Simulation summary

Q: What does r2SCAN meta-GGA give for C substituting for Si at the metastable form of the coincidence interface of Si-terminated NiSi2(111) with N-terminated TiN(111) (most compressed Si site, solute density 1/0.88 nm⁻², coincidence cell 7:12, twist 10.9°, ε(TiN) = -2.8%, -2.8%) (remark: not checked against measurements; an idealized interface, with no sites tried inside the TiN; the clean interface may be only metastable)?
A: The segregation energy from its most stable form, off the lattice sites beside an empty Si site, in bulk NiSi2 (negative if bound) is -0.33 eV.